Calculated properties

Au3In/Ag(111), 250 °C, 1 Pa was studied in RPBE, where its lowest exchange energy with the second layer equals 0.03 eV, its barrier of O + H equals 0.55 eV and its barrier of OH + H equals 0.25 eV.
the Pt overlayer on Ni/Ru(0001) held at 200 °C was studied in VASP (RPBE), where its lowest exchange energy with the second layer equals 0.29 eV, its M-CO stretch of atop CO equals 456 cm⁻¹, its C-O stretch of atop CO equals 2074 cm⁻¹, its desorption temperature equals 272 K and its CO coverage equals 0.007 ML.